| formula | case | method | remark | result |
|---|---|---|---|---|
| the reaction cyclo[CH(O)CHCH2CHCHCH]* + O* → cyclo[CH(O)CHCHCHCHCH]* + OH* on Ir(111) | - | r²SCAN+rVV10//rev-vdW-DF2 | not checked against measurements | ΔE of reaction with adsorbates at infinite separation -0.09 eV |
| formation of Hhfac* and HCOO* from hfac* and HCOOH* on Rh(111) | Hhfac: hexafluoroacetylacetone (enol), hfac: hexafluoroacetylacetonate | r²SCAN+rVV10//rev-vdW-DF2 | not checked against measurements; the slab's lower magnetic state isn't used | ΔE of reaction with adsorbates at infinite separation -0.65 eV |
| H2(ads) → 2 H(ads) on Mo(111) | - | optB88-vdW//rev-vdW-DF2 | not checked against measurements | ΔE of reaction with adsorbates at infinite separation -0.91 eV |
| reaction Ru(chd)(CO)3* → Ru(chd)(CO)2* + CO* on Ru(0001) | chd: 1,3-cyclohexadiene | r²SCAN+rVV10//rev-vdW-DF2 | this method puts whole depositions too far uphill | ΔE of reaction with adsorbates at infinite separation -0.49 eV |
| BH2* → BH* + H* on Cu(111) | - | r²SCAN+rVV10//rev-vdW-DF2 | not checked against measurements | ΔE of reaction with adsorbates at infinite separation 0.23 eV |
| amorphous HfO2 with 6.7 OH per nm² | reaction O-H* + HfCpCl3 → O-HfCl3* + CpH (HfCpCl3 = trichloro(cyclopentadienyl)hafnium) at a full inhibitor layer of bis(dimethylamino)dimethylsilane (bound by SiMe2(NMe2)2 + H* → SiC4H12N* + C2H7N; 1.7 per nm²), less one molecule per cell,, 1.19 nm² cell | optB88-vdW//r²SCAN+rVV10 | not checked against measurements; includes a rearrangement of the surface; one patch of a glass that a learned potential made; other bonds change too | ΔE_rxn (separated reactants → adsorbed products) -1.66 eV |
| TiN(111) + 1 ML O (next-layer N sites) + 1/3 ML H (on O) | reaction O-H* + MoO2Br2 → O-MoO2Br* + HBr, surface cell area 0.93 nm² | r²SCAN+rVV10 | not checked against measurements; a structure isn't fully relaxed | ΔE_rxn (separated reactants → adsorbed products) -0.32 eV; overall energy change of reaction from isolated reactants to isolated products -0.26 eV; gaseous product desorption energy 0.06 eV |
| breakdown of Al(CH3)2ClI already adsorbed on Al-terminated θ-CuAl2(001) into co-products Al(CH3)ClI* and CH3* | - | r²SCAN+rVV10//rev-vdW-DF2 | this method puts whole depositions too far uphill | ΔE of reaction with adsorbates at infinite separation -0.17 eV |
| a-SiO2 with an OH site density of 4.1 sites/nm² | reaction O-H* + MoO2Cl2 → O-MoO2Cl* + HCl at a full inhibitor layer of butanoic acid (bound by nPrCOOH + OH* → C4H7O2* + H2O; 3.4 per nm²), surface cell area 1.45 nm² | rev-vdW-DF2//r²SCAN+rVV10 | not checked against measurements; one patch of a glass that a learned potential made; the slab has a lower form | ΔE_rxn (separated reactants → adsorbed products) 0.92 eV |
| dissociative step AlI → Al + I with all species adsorbed on Al/Ir-terminated IrAl(110) | - | optB88-vdW//rev-vdW-DF2 | this method puts whole depositions too far uphill | ΔE of reaction with adsorbates at infinite separation 0.33 eV |
| H-terminated Si(100)-(2×1), one H per surface dimer atom | reaction Si-H* + MoO2Br2 → Si-Br* + MoHO2Br, surface cell area 1.18 nm² | r²SCAN+rVV10 | not checked against measurements | ΔE_rxn (separated reactants → adsorbed products) 0.04 eV; overall energy change of reaction from isolated reactants to isolated products 0.56 eV; gaseous product desorption energy 0.52 eV |
| W (110), bare | reaction Mo(CO)6 → Mo(CO)5* + CO* at a full inhibitor layer of butyl(dimethylamino)dimethylsilane (bound by SiMe2(nBu)(NMe2) → SiC8H20N* + ½ H2; 2.0 per nm²), less one molecule per cell,, surface cell area 1.48 nm² | optB88-vdW//r²SCAN+rVV10 | not checked against measurements | ΔE_rxn (separated reactants → adsorbed products) -4.69 eV |
| (0001) surface of β-Si3N4 with 6.0 OH and 6.0 NH groups per square nanometre | reaction Hacac → acac* + H* (by O-H scission, opening one of the surface's Si-N bonds; Hacac = acetylacetone (enol)), surface cell area 1.50 nm² | HSE06-D3(BJ)//r²SCAN+rVV10 | not checked against measurements; the slab has a lower form | ΔE_rxn (separated reactants → adsorbed products) 0.82 eV |
| HN(CH3)2(ads) → N(CH3)2(ads) + H(ads) on Si-terminated TaSi2(10-12) | - | r²SCAN+rVV10//rev-vdW-DF2 | not checked against measurements | ΔE of reaction with adsorbates at infinite separation -0.54 eV |
| dissociation of adsorbed CH3C(CH3)O into adsorbed CH3CCH3 and adsorbed O on the Si-terminated (021) surface of C49-TiSi2 (indexed with a < c < b) | - | RPBE//rev-vdW-DF2 | not checked against measurements; the surface itself rearranges | ΔE of reaction with adsorbates at infinite separation -0.46 eV |
| a-TiO2 | reaction Ti-O + HF → Ti-F + H-O of one molecule with one Ti-O bond, a single typical 2.17 Å bond between the attacked Ti (bound to 6 O) and the leaving O (bound to 3 Ti, angles to the bond 102° and 112°) | r²SCAN on r²SCAN+rVV10 geometries | the same calculation in r2SCAN+rVV10 missed its lab check on reaction energies; a learned potential made the glass; other bonds change too; the search is unsure in glasses with a metal; the molecule splits at another bond first; the attacked bond doesn't fully break | reaction energy relative to the gas-phase molecule and the pristine glass (negative = exothermic) 0.22 eV |